{"formula": "interstitial hydrogen in amorphous indium silicon oxide (In:Si = 14:1)", "case": "S2 (152-atom structural model)", "xc": "HSE06 (relaxed in HSE06) + transition-state theory with r2SCAN prefactors", "remark": "a learned potential made the glass; the activation energy is too high, to judge by measurements on In-Ga-Zn oxides", "activation energy of the defect diffusion coefficient, charge +1, 100–400 °C [eV]": 1.10, "log10 of the Arrhenius prefactor of the diffusivity in cm²/s for charge +1 between 100 and 400 °C": -2.0}
{"formula": "interstitial H in amorphous In-W-Zn oxide (In:W:Zn = 3:1:2)", "case": "mean over samples", "xc": "DD-PBE0 + transition-state theory with r2SCAN prefactors", "remark": "a learned potential made the glass; the activation energy is too high, to judge by measurements on In-Ga-Zn oxides", "activation energy of the defect diffusion coefficient, charge +1, 100–400 °C [eV]": 1.18}
{"formula": "interstitial H in a non-crystalline In-Al-Zn mixed oxide (In:Al:Zn = 3:1:2 by moles of metal)", "case": "S2 (154-atom structural model)", "xc": "r2SCAN + transition-state theory", "remark": "a learned potential made the glass; the activation energy is too high, to judge by measurements on In-Ga-Zn oxides", "activation energy of the defect diffusion coefficient, charge +1, 100–400 °C [eV]": 1.27, "log10 of the Arrhenius prefactor of the diffusivity in cm²/s for charge +1 between 100 and 400 °C": -1.4}
{"formula": "interstitial hydrogen in amorphous tin zinc oxide (Sn:Zn = 1:1)", "case": "S3 (155-atom structural model)", "xc": "DD-PBE0 + transition-state theory with r2SCAN prefactors", "remark": "a learned potential made the glass; the activation energy is too high, to judge by measurements on In-Ga-Zn oxides", "activation energy of the defect diffusion coefficient, charge +1, 100–400 °C [eV]": 1.01, "log10 of the Arrhenius prefactor of the diffusivity in cm²/s for charge +1 between 100 and 400 °C": -2.3}
{"formula": "interstitial H in a non-crystalline In-Ga-Sn mixed oxide (In:Ga:Sn = 4:1:1 by moles of metal)", "case": "average of all samples", "xc": "r2SCAN + transition-state theory", "remark": "a learned potential made the glass; the activation energy is too high, to judge by measurements on In-Ga-Zn oxides", "activation energy of the defect diffusion coefficient, charge +1, 100–400 °C [eV]": 1.29}
{"formula": "interstitial H in a non-crystalline In-Sn-Zn mixed oxide (In:Sn:Zn = 1:1:1 by moles of metal)", "case": "average of all samples", "xc": "HSE06 + transition-state theory with r2SCAN prefactors", "remark": "a learned potential made the glass; the activation energy is too high, to judge by measurements on In-Ga-Zn oxides", "activation energy of the defect diffusion coefficient, charge +1, 100–400 °C [eV]": 1.30}
{"formula": "interstitial H in a non-crystalline In-Ga-Zn mixed oxide (In:Ga:Zn = 2:2:1 by moles of metal)", "case": "S8 (168-atom structural model)", "xc": "HISS + transition-state theory with r2SCAN prefactors", "remark": "a learned potential made the glass; the activation energy is too high, to judge by measurements", "activation energy of the defect diffusion coefficient, charge +1, 100–400 °C [eV]": 1.03, "log10 of the Arrhenius prefactor of the diffusivity in cm²/s for charge +1 between 100 and 400 °C": -1.7}
{"formula": "interstitial H in amorphous InGaZnO4 (cooled at 270 K/ps)", "case": "168-atom sample no. 5", "xc": "HISS + transition-state theory with r2SCAN prefactors", "remark": "a learned potential made the glass; the activation energy is too high, to judge by measurements", "activation energy of the defect diffusion coefficient, charge +1, 100–400 °C [eV]": 1.02, "log10 of the Arrhenius prefactor of the diffusivity in cm²/s for charge +1 between 100 and 400 °C": -1.0}